Computed values

## Zr4N4SeBr2 (R-3m, no. 166)
r2SCAN+D4 with the gap of HSE06, with independent particles results
film's extinction coefficient k at 248 nm: 1.16
film's refractive index n at 248 nm: 3.29

## CuTaO3 (copper tantalum oxide) (R-3, no. 148)
r2SCAN+U with the gap of HSE06, with independent particles results
film's extinction coefficient k at 248 nm: 0.77
film's refractive index n at 248 nm: 1.64